Simulation summary

Crystal & System & Functional & Remark & Reaction energy with each species adsorbed separately [eV] \\
\hline
bond-breaking step CH3CH2I* → CH3CHI* + hydrogen adatom on molybdenum (110) with a preadsorbed (CH3)3CN density of 2.9 nm⁻² & 1.75 nm² of surface per periodic cell & optB88-vdW//rev-vdW-DF2 & not checked against measurements & 1.45 \\